At the HSE03+SOC level, HgSn2S3(100) surface [I4/mmm] (7.9 Å film) (remark: doubtful: this k-mesh is coarse for a metal) shows an electron affinity of 3.42 eV.